Calculated properties

At the harmonic transition-state theory on optB88-vdW//rev-vdW-DF2 level, the reaction Si2H6* → SiH3SiH2* + H* on Si-terminated MnP-type RhSi(011) (axes b < a < c) precovered with 4.4 CH2CHCH2 per nm² (1.58 nm² cell) (remark: the same calculation in rev-vdW-DF2 missed its lab check on clean surfaces' barriers; the layer rearranges into a higher form than its reference, and a lower one may exist; the barrier may be too high, as the path starts above the reactants' lowest state; the saddle is mainly another motion than the bond's breaking) shows a log10 k_b (s⁻¹ per site, unit coverages) at 300 °C of -2.6. At the harmonic transition-state theory on RPBE//rev-vdW-DF2 level, the reaction HfCp2Cl2* → Hf(cyclo[CCHCHCHCH])CpCl2* + H* on Si-terminated HfSi(210) (axes b < c < a) (remark: an adsorbate's ring lies on the surface, and has nearly left its metal) shows a log10 k_b (s⁻¹ per site, unit coverages) at 300 °C of 7.0. At the harmonic transition-state theory on RPBE//rev-vdW-DF2 level, the reaction MoHCp2* → MoCp2* + H* on Si-terminated Mo3Si(110) (remark: an adsorbate's ring lies on the surface, and has nearly left its metal) shows a log10 k_b (s⁻¹ per site, unit coverages) at 300 °C of 13.1. At the harmonic transition-state theory on RPBE//rev-vdW-DF2 level, the formation of Hhfac* and HCOO* from hfac* and HCOOH* on Rh(100) (Hhfac: hexafluoroacetylacetone (enol), hfac: hexafluoroacetylacetonate) shows a log10 k_b (s⁻¹ per site, unit coverages) at 300 °C of 8.4. According to harmonic transition-state theory on RPBE//rev-vdW-DF2, splitting of Mo(PF3)6* into Mo(PF3)5* and PF3* on the (110) face of molybdenum with preadsorbed nitrogen at 4.6 × 10¹⁴ cm⁻² (1.75 nm² cell) (remark: the layer rearranges into a higher form than its reference, and a lower one may exist; an adsorbed state may be short-lived; the search may have missed a lower arrangement of the layer; only an estimate, as no saddle converged) has a log10 k_b (s⁻¹ per site, unit coverages) at 300 °C of -8.7. At the harmonic transition-state theory on r²SCAN+rVV10//rev-vdW-DF2 level, Ru(CH3CH(CH2)CH3)Cl(CO)3* + H* → RuCl(CO)3* + CH3CH(CH3)CH3* on the Al/Ru-terminated RuAl(110) surface (remark: the same calculation in rev-vdW-DF2 missed its lab check on barriers; a much lower path may exist; the slab's lower magnetic state isn't used) shows a log10 k_b (s⁻¹ per site, unit coverages) at 300 °C of -3.8. According to harmonic transition-state theory on r²SCAN+rVV10//rev-vdW-DF2, the reaction CH2CC* → CH2* + C2* on Si/Ti-terminated Ti5Si3(0001) (remark: the same calculation in rev-vdW-DF2 missed its lab check on barriers; run without spin, with rev-vdW-DF2's change with spin added; the program warned about an electronic state; an adsorbed atom has sunk below the surface) has a log10 k_b (s⁻¹ per site, unit coverages) at 300 °C of -13.3. According to harmonic transition-state theory on RPBE//rev-vdW-DF2, HCOOH* decomposition to HCOO* + H* over Ir(111) in the presence of coadsorbed ethylcyclopentadienyl (EtCp) at 1.2 nm⁻² (1.61 nm² cell) has a log10 k_b (s⁻¹ per site, unit coverages) at 300 °C of 8.7. At the harmonic transition-state theory on rev-vdW-DF2 level, the reaction Ni(tmeda)(CH3)Cl* → Ni(tmeda)Cl* + CH3* on Al-terminated Ni2Al3(10-11) (tmeda: tetramethylethylenediamine) (remark: this method missed its lab check on barriers) shows a log10 k_b (s⁻¹ per site, unit coverages) at 300 °C of 2.6. According to harmonic transition-state theory on rev-vdW-DF2, the HCOOH + F → HCOO + HF reaction with all species adsorbed on Pt(111) (remark: this method missed its lab check on barriers) has a log10 k_b (s⁻¹ per site, unit coverages) at 300 °C of 6.4. At the harmonic transition-state theory on optB88-vdW//rev-vdW-DF2 level, the reaction Cu(Cp)* → Cu(cyclo[CCHCHCHCH])* + H* on Cu(111) (remark: the same calculation in rev-vdW-DF2 missed its lab check on barriers; an adsorbate's ring lies on the surface, and has nearly left its metal) shows a log10 k_b (s⁻¹ per site, unit coverages) at 300 °C of 6.2. According to harmonic transition-state theory on rev-vdW-DF2, the reaction Mo((CH3)3CN)2(N(CH3)2)2(NH3)* → Mo((CH3)3CN)2(N(CH3)2)2(NH2)* + H* on Mo/N-terminated β-Mo2N(001) (remark: this method missed its lab check on barriers; a much lower path may exist) has a log10 k_b (s⁻¹ per site, unit coverages) at 300 °C of -8.3. At the harmonic transition-state theory on rev-vdW-DF2 level, the reaction RuCl2(CO)3* + Zn* → RuCl(CO)3* + ZnCl* on Ru(0001) (remark: this method missed its lab check on barriers; a ligand is bound by another atom than usual; only an estimate, as no saddle converged) shows a log10 k_b (s⁻¹ per site, unit coverages) at 300 °C of 7.1. At the harmonic transition-state theory on r²SCAN+rVV10//rev-vdW-DF2 level, SiH3I* → SiH3* + I* on the Ni/Si-terminated NiSi(010) surface (lattice parameters b < a < c) (remark: the same calculation in rev-vdW-DF2 missed its lab check on barriers; a pose with a barely broken bond is lower; it probably has a faster way to split) shows a log10 k_b (s⁻¹ per site, unit coverages) at 300 °C of 6.3. According to harmonic transition-state theory on r²SCAN+rVV10//rev-vdW-DF2, SiBrI3_ad → SiI3_ad + Br_ad on TiSi2(021) (C49 phase, Si termination, axes b > c > a) (remark: the same calculation in rev-vdW-DF2 missed its lab check on barriers; the surface itself rearranges; an adsorbate has partly split; a lower path, on which other bonds change too, may exist; further bonds break past the saddle) has a log10 k_b (s⁻¹ per site, unit coverages) at 300 °C of -7.7. At the harmonic transition-state theory on r²SCAN+rVV10//rev-vdW-DF2 level, the reaction Al(dmap)I* → Al(dmap)* + I* on Al/Cu-terminated η2-CuAl(001) (axes b < c < a) (dmap: 1-dimethylamino-2-propoxide) (remark: the same calculation in rev-vdW-DF2 missed its lab check on barriers; the saddle has no imaginary mode on a rigid slab; a lower minimum than the products' lies just after the saddle) shows a log10 k_b (s⁻¹ per site, unit coverages) at 300 °C of 10.6.